First-principles data

SevenNet-0 (machine-learned potential) gives an arsenic substitutional on phosphorus in RbKAuP (Ama2) (1 out of 8) a ΔE_sub of -0.01 eV.
r2SCAN+rVV10 predicts that a germanium substitutional on indium (site 2 of 6) in In6NP3As2 (Pm) (1 out of 12) has a ΔE_sub of 0.63 eV.
r2SCAN meta-GGA gives a cadmium substitutional on copper (site 1 of 2) in Ti8MnCu3 (P4/mmm) (1 out of 12) a ΔE_sub of 0.55 eV.
DFT (PBEsol) predicts that a selenium substitutional on lead in pyrite-type lead dioxide (Pa-3) (1 out of 8) has a ΔE_sub of 1.30 eV.
r2SCAN meta-GGA predicts that a ruthenium substitutional on zinc in LiNbO3-type zinc metastannate (1 out of 8) has a ΔE_sub of 3.12 eV.
r2SCAN meta-GGA predicts that a germanium substitutional on carbon (site 3 of 3) in Ta6C3N (R3) (1 out of 12) has a ΔE_sub of 4.47 eV.
r2SCAN+SOC predicts that a germanium substitutional on indium in Ca2Au3InAl4 (P-4m2) (1 out of 4) has a ΔE_sub of -0.09 eV.
r2SCAN+SOC predicts that an indium substitutional on silicon in Sc3Zn4Si2 (P31m) (1 out of 6) has a ΔE_sub of 0.95 eV.
MACE-MPA-0 (machine-learned potential) gives a platinum substitutional on iron (next to 1 Al and 13 Fe) in Fe8Al (I4/mmm) (1 out of 24) a ΔE_sub of -0.13 eV.
vdW-DF3-opt1 gives a sulfur substitutional on tellurium (site 1 of 3) in zirconium tritelluride (P2_1/m) (1 out of 24) a ΔE_sub of -0.76 eV.
HSE06 hybrid DFT predicts that a tin substitutional on aluminum in CdAlAsSe (R3m) (1 out of 7) has a ΔE_sub of 2.07 eV.
MS-B86bl predicts that Sb substituting for Sn (4-fold site) in Sr2Mg4Sn3Ge (C222) (1 in 9) (remark: doubtful: it includes the strain energy of another functional's geometry) has a ΔE_sub of -0.35 eV.
r2SCAN meta-GGA predicts that a gallium substitutional on silicon in Rh2CuSi (P4/mmm) (1 out of 8) has a ΔE_sub of 0.61 eV.
r2SCAN meta-GGA gives As substituting for Se (3-fold site) in Bi2Se3O10 (C2/c) (1 in 6) a ΔE_sub of -0.27 eV.
rMS-RPBEl gives a magnesium substitutional on indium in InCrO2 (R-3m) (1 out of 7) (remark: doubtful: it includes the strain energy of another functional's geometry) a ΔE_sub of -0.98 eV.
mBEEF gives a zirconium substitutional on scandium in ScTaCr4 (F-43m) (1 out of 4) a ΔE_sub of -0.43 eV.
SevenNet-l3i5 (machine-learned potential) gives an iridium substitutional on aluminum (6-fold site) in δ-Pd2Al3 (1 out of 18) (remark: doubtful) a ΔE_sub of 1.56 eV.
r2SCAN meta-GGA predicts that a titanium substitutional on zirconium (next to 8 In, 1 Mg and 3 Zr) in MgZr5In6 (P-1) (1 out of 10) has a ΔE_sub of 0.44 eV.
TM predicts that B substituting for C in ZrTiCSe (P63mc) (1 in 8) (remark: doubtful: it includes the strain energy of another functional's geometry) has a ΔE_sub of 0.64 eV.
DFT (PBEsol) predicts that a zinc substitutional on copper in LaYAgCu (P4mm) (1 out of 8) has a ΔE_sub of -0.35 eV.
r2SCAN+SOC predicts that a silicon substitutional on arsenic in Ta4InC2As (P-6m2) (1 out of 4) (remark: doubtful: it includes the strain energy of another functional's geometry) has a ΔE_sub of 0.35 eV.
HSE06 hybrid DFT predicts that Sb substituting for Ni in NiC4N6 (P42/mnm) (1 in 4) (remark: doubtful: it includes the strain energy of another functional's geometry) has a ΔE_sub of 4.71 eV.
HSE06 hybrid DFT predicts that a nitrogen substitutional on sulfur (8-fold site) in Rb6HgS4 (P6_3mc) (1 out of 16) (remark: doubtful: it includes the strain energy of another functional's geometry) has a ΔE_sub of 5.14 eV.
MACE-MPA-0 (machine-learned potential) gives a germanium substitutional on nitrogen (5-fold site) in K2BC3N3 (Fdd2) (1 out of 12) (remark: doubtful: it relaxed to a cell whose proportions differ from the given one's by over 8%) a ΔE_sub of 3.05 eV.